First-principles data

Formula  System  Method  Remark  Result
amorphous In-Ga-Zn-O (In:Ga:Zn = 1:2:1)  O atom (neighbours Ga at 1.84 Å (which has 4 O), Ga at 1.92 Å (4 O), Zn at 2.03 Å (4 O); 2.14 Å from the defect) at an O vacancy (charge 0; the missing O was bonded to 1 In, 2 Ga and 1 Zn; nearest metals Ga at 1.6 Å, In at 1.7 Å, Ga at 2.1 Å, Zn at 2.5 Å and Zn at 3.6 Å), broadened by 1 eV, energy scale aligned to the experimental peak of ZnO  LAK with a full core hole on r²SCAN geometries  such values missed their lab check; a learned potential made the glass  E_peak (O K-edge XAS, peak 5 of 5) 546.1 eV
reduced-density amorphous InGaZnO₄ (ρ = 5.24 g cm⁻³)  O atom (neighbours Zn at 1.97 Å (which has 4 O), In at 2.07 Å (6 O), In at 2.14 Å (5 O)), pristine, quenched model 3, 1 eV broadening, energies calibrated against the measured ZnO peak  LAK with a full core hole on r²SCAN geometries  such values missed their lab check; a learned potential made the glass  E_peak (O K-edge XAS, peak 5 of 5) 547.0 eV
amorphous-phase In₂O₃  O atom (neighbours In at 2.13 Å (which has 5 O), In at 2.24 Å (5 O), In at 2.29 Å (5 O), In at 2.52 Å (6 O); 2.71 Å from the defect) at an O vacancy (charge +2; the missing O was bonded to 3 In; nearest metals In at 2.2 Å, In at 2.4 Å, In at 2.6 Å, In at 3.2 Å and In at 3.6 Å), broadened by 1 eV, energy scale aligned to the experimental peak of ZnO  LAK with a full core hole on r²SCAN geometries  such values missed their lab check; a learned potential made the glass  E_peak (O K-edge XAS, peak 5 of 5) 544.6 eV
amorphous oxide of In and Ga in the atomic ratio 1:1  O atom (neighbours Ga at 1.81 Å (which has 4 O), Ga at 1.83 Å (4 O), In at 2.19 Å (6 O); 1.63 Å from the defect) at an O vacancy (charge +2; the missing O was bonded to 1 In and 3 Ga; nearest metals In at 2.0 Å, Ga at 2.3 Å, Ga at 2.5 Å, Ga at 2.6 Å and Ga at 2.9 Å), broadened by 1 eV, energy scale aligned to the experimental peak of ZnO  r²SCAN with half a core hole  such values missed their lab check; a learned potential made the glass  E_peak (O K-edge XAS, peak 5 of 6) 545.3 eV; E_peak (O K-edge XAS, peak 6 of 6) 547.2 eV
amorphous In-Ga-Zn-O (In:Ga:Zn = 1:1:2)  O atom (neighbours Ga at 1.85 Å (which has 4 O), Zn at 1.96 Å (4 O), Zn at 2.06 Å (4 O), In at 2.27 Å (6 O); 2.86 Å from the defect) at an O vacancy (charge +2; the missing O was bonded to 1 In, 1 Ga and 2 Zn; nearest metals Zn at 2.4 Å, In at 2.4 Å, Zn at 2.6 Å, Ga at 2.8 Å and Ga at 3.6 Å), broadened by 1 eV, energy scale aligned to the experimental peak of ZnO  r²SCAN with half a core hole  such values missed their lab check; a learned potential made the glass; includes a lasting rearrangement of the glass  E_peak (O K-edge XAS, peak 5 of 5) 545.9 eV
amorphous In-Ga-Zn-O (In:Ga:Zn = 1:1:4)  O atom (neighbours Zn at 1.90 Å (which has 3 O), Ga at 1.93 Å (5 O), In at 2.16 Å (4 O); 2.15 Å from the defect) at an O vacancy (charge +2; the missing O was bonded to 1 In and 3 Zn; nearest metals In at 1.6 Å, Zn at 2.5 Å, Zn at 2.5 Å, Zn at 2.7 Å and Ga at 3.0 Å), broadened by 1 eV, energy scale aligned to the experimental peak of ZnO  r²SCAN with half a core hole  such values missed their lab check; a learned potential made the glass  E_peak (O K-edge XAS, peak 5 of 5) 544.1 eV